formula  symmetry  case  method  remark  result  measured
Pb3IF5  P4/n  -  PBE  -  ρ 7.46 g/cm³; energy relative to the most stable decomposition products 48 meV per atom; cohesive energy 3.81 eV per atom  -
BaNdTi2O6  P4/mmm  -  PBE  -  ρ 6.26 g/cm³; energy relative to the most stable decomposition products 6 meV per atom; Fermi-level density of states 0.29 per eV per atom  -
ScW2Rh  P4mm  -  r2SCAN  -  net spin moment 0.00 μB per atom  -
monoclinic FeNbO4  P2/c  -  r2SCAN+U  -  ρ 5.39 g/cm³  -
S3O4Cl4  P1  -  rev-vdW-DF2  -  calculated minimum direct band gap 2.40 eV  -
Ba2AgO2Cl  P63/mmc  -  r2SCAN+rVV10  -  net spin moment 0.00 μB per atom  -
fluorite-type UN2  -  species: ice, start: crystal  PBE  -  energy release (−ΔE) for reaction with water ice 0.62 eV per molecule; first-step gravimetric water uptake from ice, relative to the starting solid 16.9 %  -
AgFeTiS4  Imma  -  r2SCAN  -  net spin moment 0.00 μB per atom  -
U3BC3  P4/nmm  -  PBE  -  net spin moment 0.23 μB per atom  -
Sr3IrN  Cmcm  non-spin-polarized  r2SCAN  -  heat of formation -0.34 eV per atom  -
vacancy-ordered double perovskite Cs2TiBr6  -  -  rev-vdW-DF2  -  volume per atom 33.4 Å³/atom  -
Rb2LiNiF6  I4/mmm  -  HSE06  -  calculated minimum direct band gap 3.06 eV  -
K3Tb(PO4)2  P21/m  -  r2SCAN  4f levels left out  calculated electronic band gap 5.94 eV  -
Rb2O  P-3m1  -  r2SCAN+rVV10  -  bulk elastic modulus 11 GPa  -
Li3CuS2  P-4m2  -  PBE  -  ρ 2.76 g/cm³; energy relative to the most stable decomposition products 19 meV per atom; cohesive energy 3.45 eV per atom  -
LiFe6Zn2Ge4  P6/mmm  -  r2SCAN  -  heat of formation -0.02 eV per atom  -
ThRuC6  P6/mmm  -  r2SCAN+rVV10  -  heat of formation -0.07 eV per atom  -
BaLuAuSe3  Cmcm  -  rev-vdW-DF2  -  net spin moment 0.00 μB per atom  -
NaZnPSe4  I-4  -  r2SCAN+rVV10  -  ρ 3.83 g/cm³; energy relative to the most stable decomposition products 55 meV per atom; cohesive energy 3.02 eV per atom  -
CuCl2  Cc  -  r2SCAN+rVV10  -  ρ 3.67 g/cm³; energy relative to the most stable decomposition products 30 meV per atom; cohesive energy 3.02 eV per atom  CuCl2 (C2/m): cohesive energy = 2.85 eV per atom (heats of formation); CuCl2 (phase not stated): density = 3.4 g/cm³ (monoclinic crystals)
NbMnH7  C2/c  -  r2SCAN  -  largest site-resolved magnetic moment 3.63 Bohr magnetons; magnetization 0.00 T; FM stabilisation energy against the most favourable competing order -55 meV per magnetic atom  -
NaGeCl3  R3c  -  r2SCAN+rVV10  -  heat of formation -1.41 eV per atom  -
YF3  Pnma  -  PBE  -  net spin moment 0.00 μB per atom  -
LuCuSi  P-6m2  -  r2SCAN  -  ρ 8.52 g/cm³; energy relative to the most stable decomposition products 32 meV per atom; cohesive energy 4.95 eV per atom; Fermi-level density of states 0.43 per eV per atom  -